Simulation summary

KNbO3 (Pm-3m), +1% uniaxial strain along [001], other dimensions held by GGA-PBEsol (remark: doubtful: two programs disagree under PBEsol) -> extinction coefficient κ (λ = 193 nm) 0.584
Ag2 Al2 Sr1 (P4/nmm) by HSEsol -> incompressibility 65 GPa